Simulation summary

We ran WC on tetragonal PbSr4S5 (I4/mmm) and found that its hole mass (harmonic mean over directions) is 0.228 m_e.

When hexagonal AlGaIn2O6 (P-6m2) (+2.4% (0001) biaxial strain) is calculated with PBE0, the computed band gap is 3.98 eV.